SnGe4STe4 [R3m] / MS2 / m_e*: 0.28 m_0
MgZnO2 [R3m, #160], at 6 GPa / r2SCAN / m_e*: 0.30 m_0
SnSi2O6 [C2] / PBE / m_e*: 0.64 m_0
ScGe2NbO8 [I-4, #82], +1% uniaxial strain along [001] / PBE (remark: doubtful) / m_e*: 2.01 m_0
PbSnHfTiO6 [F-43m, #216] / PBEsol / m_e*: 0.25 m_0
AlBNAs [P-6m2] / vdW-DF-cx / m_e*: 0.17 m_0
InLiH2F2 [R3m, #160], at 2 GPa / optB88-vdW / m_e*: 0.52 m_0
BiTaC2 [R3m, #160] / LDA / m_e*: 0.57 m_0
SnWO5 [Pm, #6], +2.25% biaxial strain in the (010) plane / PBE / m_e*: 0.40 m_0
GaInO3 [R-3c, #167] / PBE / m_e*: 0.15 m_0
Mg2ZnO3 [C2/m, #12], -3% biaxial strain in the (010) plane, other dimensions held / PBE / m_e*: 0.31 m_0
Cd3Zn3S4Se2 [P3m1, #156], -3% biaxial strain in the (0001) plane, other dimensions held / PBE / m_e*: 0.12 m_0
MgZnCl4 [P-4m2, #115], +2% uniaxial strain along [110] / rev-vdW-DF2 / m_e*: 0.44 m_0
GaAlN2 [P3m1, #156], +2.4% biaxial strain in the (0001) plane, other dimensions held / LDA / m_e*: 0.24 m_0
LiLaSn2O6 [Pmm2, #25] / PBE / m_e*: 0.22 m_0
SrCa3Zn2As4 [Amm2, #38] / r2SCAN / m_e*: 0.82 m_0
ZrTi2GeO8 [P2, #3], +3% uniaxial strain along [010] / PBEsol / m_e*: 1.03 m_0
spinel Sn3N4 [Fd-3m] / PBE (remark: doubtful: the gap is so narrow that the bands may be inverted) / m_e*: 0.07 m_0
WMoSeTe2S [P3m1], +1.5% biaxial strain in the (0001) plane / r2SCAN / m_e*: 0.79 m_0
Ge5STe4 [Cm, #8], +2.4% biaxial strain in the (001) plane, other dimensions held / LDA / m_e*: 0.24 m_0
Ba2PbSn3O9 [P4/mmm, #123], +1% uniaxial strain along [100] / r2SCAN / m_e*: 0.23 m_0
ScAlO3 [R3m, #160] / TPSS / m_e*: 2.33 m_0
In2GaAlO6 [R3, #146] / PBE+D3 / m_e*: 0.23 m_0
WMo3O12 [Pm, #6], +1.5% uniaxial strain along [100], other dimensions held / vdW-DF-cx / m_e*: 1.10 m_0
CaZrO2I2 [P4mm], at 1 GPa / PBEsol / m_e*: 0.74 m_0
In2NbSbO8 [Cm, #8] / PBEsol / m_e*: 0.37 m_0
SrAl2ZrO6 [P4/mmm, #123], at 6 GPa / PBEsol / m_e*: 0.58 m_0
brookite TiO2 [Pbca, #61], +1% biaxial strain in the (001) plane / PBE / m_e*: 1.64 m_0 [observed: unstrained TiO2 (anatase, I41/amd): electron mass 1 m_e (approximate)]
ZnIn2Se4 [Aem2] / PBEsol / m_e*: 0.09 m_0
ScYAlN3 [P3m1, #156] / rev-vdW-DF2 / m_e*: 0.33 m_0
Pb4Ti2Sb2O13 [Imm2, #44] / LDA / m_e*: 0.30 m_0
PbGeSi4N8 [Pm, #6] / r2SCAN / m_e*: 0.53 m_0